DFT results

Within r²SCAN+U, La2Mg17O20 (Cmcm) is found to have a ΔE_f of -3.10 eV/atom.
MgInO(PO4) (Pnnm) was studied in r²SCAN+rVV10, where its net magnetic moment μ equals 0.00 μ_B/atom.
Nb2GaGe2Si (No. 51) was studied in r2SCAN meta-GGA, where its G equals 54 GPa and its elastic modulus (E) equals 144 GPa.
Within HSE06 hybrid DFT, K3Sr2Ca2Bi3F20 (Cmmm) is found to have a computed band gap of 6.08 eV.